compound  case  theory  remark  stable charge q between the valence and conduction band edges of a-InGaZn4O7 [e]
interstitial H near the interface of amorphous HfO2 on amorphous InGaZn4O7  0.7 Å into the amorphous HfO2 from interface 2, bonded to 1 O at charge +1, bonded to 1 In + 1 Zn at charge -1  DFT-r2SCAN  one site in one model; shallow levels aren't counted  1
In_Al near the a-Al2O3/a-InGaZn4O7 interface  5.3 Å into the amorphous Al2O3 from interface 1, at a site bonded to 4 O  DFT-r2SCAN  one site in one model; shallow levels aren't counted  0.00